crystal & symmetry & system & method & remark & result \\
\hline
the reaction CH3CH(CH3)CH2C(CH3)CH3* → CH3CH(CH3)CHC(CH3)CH3* + H* on Ru(10-15) & - & - & rev-vdW-DF2 & - & d$_{TS}$(C-H), breaking bond 1.49 Å; magnitude of the TS imaginary frequency with the slab atoms held fixed 742 cm^-1; net Bader charge of the adsorbate at the transition state -0.14 e; ZPE correction to the forward barrier -0.10 eV \\
H loss from adsorbed SiH$_{2}$Cl$_{2}$ to give SiHCl$_{2}$* and H* on Co/Si-terminated CoSi(100) with 20.5 atoms/nm² of predeposited Co & - & 1.17 nm² cell & harmonic transition-state theory on RPBE//rev-vdW-DF2 & it may split as it lands; the saddle is mainly another motion than the bond's breaking; further bonds break past the saddle; the reactant is unbound in this method, so this means little & log10(k$_{f}$/s⁻¹) at 200 °C 12.0; log10(k$_{f}$/s⁻¹) at 300 °C 12.0; log10(k$_{f}$/s⁻¹) at 400 °C 12.1 \\
α-quartz SiO2(10-10) with 7.6 vicinal silanols per nm² & - & C atom (in C3H9Si; bonded to 3 H and Si; one of 3 alike) of the adsorbed product of the step O-H* + SiMe3(NMe2) → O-SiMe3* + HNMe2, coverage 0.76 per nm² & PBEsol ΔSCF on r2SCAN+rVV10 geometries & its lab check passed, but had no case like this; the product may have lower forms & C 1s core-level binding energy (CLBE, from the surface's pre-adsorption vacuum level, aligned to one measured peak) 289.51 eV \\
bare TiN(100) surface & - & reaction Mo(MeCp)(CO)2(NO) → O* + C8H7MoNO2* (Mo(MeCp)(CO)2(NO) = dicarbonyl(methylcyclopentadienyl)(nitrosyl)molybdenum) at a full inhibitor layer of bis(dimethylamino)dimethylsilane (bound by SiMe2(NMe2)2 → SiC4H12N* + C2H6N*; 1.1 per nm²), 1.78 nm² cell & r2SCAN+rVV10 & not checked against measurements & reaction energy with the products still adsorbed, referenced to the separated reactants -3.01 eV \\
gaseous AgBr & - & name: silver monobromide & r2SCAN-D4//ωB97X-D3(BJ) & includes a large, rough spin-orbit shift & VIE 9.43 eV \\
H-terminated Si$_{0.5}$Ge$_{0.5}$(100)-(2×1) (one H per dimer atom) & - & C atom (in C4F6; bonded to 2 F and C, and to Si of the surface) of reacted hexafluorobutadiene (inserted into a surface Ge-Si bond), coverage 0.82 per nm² & r2SCAN ΔSCF on r2SCAN+rVV10 geometries & its lab check passed, but had no case like this; one random arrangement of the alloy; other products may be lower & C 1s core-level binding energy (CLBE, from the surface's pre-adsorption vacuum level, aligned to one measured peak) 293.64 eV \\
BaMo$_{3}$Se$_{3}$ & P6$_{3}$/m & r2SCAN structure & r2SCAN with spin–orbit coupling + Boltzmann transport with a constant mean free path & not checked against measurements & Δρ$_{⊥}$/ρ$_{0}$ (orbital, averaged over three axes, Bλ = 100 T·nm) 1.9 %; Δρ$_{⊥}$/ρ$_{0}$ (orbital, averaged over three axes, Bλ = 1000 T·nm) 58 %; orbital contribution to the longitudinal magnetoresistance at Bλ = 100 T nm, averaged over x, y and z 0.74 %; orbital contribution to the longitudinal magnetoresistance at Bλ = 1000 T nm, averaged over x, y and z 20 % \\
indium gallium zinc oxide & P2/m & defect pair of a N-on-O substitution and a N-on-O substitution (N$_{O}$–N$_{O}$), Ga and Zn ordered in rows, charge +3, spin 1/2, on the O site with 2 Ga and 2 Zn at a mean 1.99 Å and the O site with 1 Ga and 3 In at a mean 2.15 Å, about Cs symmetry, nucleus: In with 6 O at 2.10 to 2.40 Å and 1 N at 2.35 Å, 2.35 Å from the atom with the most spin & PBEsol on HSE06 geometries & the isotropic part lacks core polarization & Fermi contact hyperfine parameter a of ¹¹⁵In 161 MHz; ¹¹⁵In anisotropic HF coupling A$_{aniso}$ (A∥ = A$_{iso}$ + 2A_aniso) 19.2 MHz \\
Mg-doped Σ9 (221)[1$\bar{1}$0] symmetric tilt grain boundary in bcc Mo & - & substituting for Mo 1.1 Å from the boundary plane, one solute atom per 0.89 nm² & r2SCAN meta-GGA & this method missed its lab check & segregation energy ΔE$_{seg}$ from a bulk Mo substitutional site (negative if bound) -0.21 eV \\
beta-trisilicon tetranitride & P6$_{3}$/m & Ti interstitial defect (Ti$_{i}$), charge 0, spin 1, about Ci symmetry, nucleus: Si with 4 N at 1.72 to 1.75 Å, 2.8 Å from the atom with the most spin, mean of 2 alike & PBEsol on HSE06 geometries & this charge is never the stable one; the isotropic part lacks core polarization & Fermi-contact hyperfine coupling a for silicon-29 -2.47 MHz; A$_{dip}$(²⁹Si) (A∥ = A$_{iso}$ + 2A_dip) -1.33 MHz \\
Cl-adsorbed Ag(111) (θ = 3.5 Cl/nm², initially adsorbate-free surface) & - & reaction 1/2 Cl2(g) → Cl(surface), 0.86 nm² cell & r2SCAN+rVV10 & this method missed its lab check & integral reaction energy at this coverage, averaged from zero coverage -2.03 eV; mean ΔE$_{rxn}$ from 1.2 nm⁻² up to this coverage -2.03 eV \\
surface dissociation step Al(C$_{2}$H$_{5}$)$_{2}$Cl* + * → Al(C$_{2}$H$_{5}$)$_{2}$* + Cl* on Al/Rh-terminated RhAl(110) & - & - & optB88-vdW//rev-vdW-DF2 & this method puts whole depositions too far uphill & energy change of the surface reaction, each species adsorbed on its own 0.14 eV \\
gaseous Zn(OEt) & - & name: ethoxozinc & ωB97M-V//ωB97X-D3(BJ) & not checked against measurements; the ion is at best metastable & adiabatic ionisation potential (AIP) 8.15 eV \\
polar o-phase of HfO$_{2}$ (Pca2₁) & - & clamped to the polar phase's (011) plane at -3% biaxial strain, in its own lowest orientation & DFT (PBEsol) & not checked against measurements & shortest cell edge in the pseudocubic setting 5.031 Å; intermediate pseudo-cubic cell parameter 5.032 Å; pseudocubic long-axis length 5.071 Å \\
a Si dangling bond (backed by three N) near the interface of Si3N4 on the polar faces of Al0.25Ga0.75N & - & 5.1 Å into the amorphous Si3N4 from interface 2, the N face, (000-1), of Al0.25Ga0.75N against Si3N4, total charge 0, reaction: Si• + HF → Si-F + H & HISS & one path at one site in one model; not checked against measurements & final-state energy relative to the isolated neutral dangling bond and gas-phase HF -0.53 eV; ΔE(∞), reactants and products each at infinite separation -0.73 eV \\
aqueous cleavage of the Ge-O bond of Ge(OH)3-OSiH3 (a cluster model of SiGe's oxide) by two HF & - & 3 further explicit waters, etchant at 1 mol/L, its parts already together, associative path & B3LYP-D4/C-PCM & this method missed its lab check & increase in Gibbs energy at 25 °C across the pair of points setting the barrier in ωB97M-V 35.7 kJ/mol \\
near-interfacial V_O in an amorphous Al$_{2}$O$_{3}$/InGaZn$_{4}$O$_{7}$ bilayer, both layers amorphous & - & 5.2 Å into the amorphous Al2O3 from interface 1, at a site bonded to 3 Al, Fermi level at the VBM of amorphous InGaZn4O7, against O2 molecules & r2SCAN meta-GGA & one site in one model; not checked against measurements & formation energy of the 0 charge state 6.75 eV \\
180° DW on (11$\bar{2}$0) in wurtzite-type BN & - & the armchair inversion boundary, at +4% biaxial strain across the polar axis & DFT (PBEsol) & not checked against measurements & wall energy 772.4 mJ/m²; polarisation change across the domain wall 401.8 μC cm⁻² \\
A15 Nb3Al & Pm-3n & r2SCAN structure & r2SCAN with spin–orbit coupling & the lattice has imaginary phonons at 295 K in one or more functionals & v$_{F}$ (Fermi-surface average) 2.91 ×10⁵ m/s \\
MgPd5P & P4/mmm & (101) top surface, current in that plane and perpendicular to [010], single crystal with fully diffuse surfaces & r2SCAN + a Boltzmann size-effect model & not checked against measurements; its bulk resistivity comes from a calculation that missed its lab check & square-wire resistivity at 295 K and 5 nm linewidth 41.2 micro-ohm cm; square-wire resistivity at 295 K and 10 nm linewidth 25.3 micro-ohm cm; square-wire resistivity at 295 K and 20 nm linewidth 17.2 micro-ohm cm \\
near-interfacial V_N in an amorphous Al$_{2}$O$_{3}$/Si$_{3}$N$_{4}$ bilayer, both layers amorphous & - & 0.2 Å into the amorphous Si3N4 from interface 2, at a site bonded to 2 Al + 2 Si & r2SCAN meta-GGA & one site in one model; the defect moves or rebonds away from this site; includes a wider rearrangement of the stack; not converged with the cell's size; the same calculation in HSE06 missed its lab check & ε(+3/0) − E$_{VBM}$, a-Si$_{3}$N$_{4}$ 1.16 eV \\
4H-SiC & P63mc & Se on C's site, 4H polytype, hexagonal (h) C site, charge +2, no free-carrier scattering, averaged over directions & r2SCAN + T-matrix and Boltzmann transport & this method missed its lab check on dopants that give free carriers; the defect's scattering is probably a little low & lattice contribution to the thermal conductivity at room temperature with 1 × 10¹⁷ defects per cm³ 426 W/(m K); lattice thermal conductivity κ$_{L}$ (300 K, 1e18 defects/cm³) 408 W/(m K); lattice thermal conductivity at room temperature for a defect concentration of 1 × 10¹⁹ cm⁻³ 326 W/(m K); phonon thermal conductivity at room temperature and a defect density of 1 × 10²⁰ cm⁻³ 178 W/(m K) \\
ZnEt2 adsorbed on fluorinated β-Ga2O3(010), with 2.9 terminal F and 8.7 bridging F per nm² & - & coverage 0.73 per nm², intact & HSE06-D3//r2SCAN+rVV10 & not checked against measurements; the surface is metastable, as it has a lower form; at best metastable, as a reacted form is lower in r2SCAN+rVV10; a bond of the surface opens & adsorption energy, defined as E(adsorbate/surface) − E(surface) − E(free adsorbate) -1.41 eV \\
isolated neutral Mg–Mn atom pair & - & lowest electronic state found, positive if the Mn end is positive & scalar-relativistic r2SCAN & - & permanent dipole moment (PDM) at R = 0.45 Å 3.42 D; permanent dipole moment (PDM) at R = 0.5 Å 2.72 D; permanent dipole moment (PDM) at R = 0.6 Å 1.56 D; permanent dipole moment (PDM) at R = 0.7 Å 0.54 D; permanent dipole moment (PDM) at R = 0.8 Å -0.55 D; permanent dipole moment (PDM) at R = 0.9 Å -1.26 D \\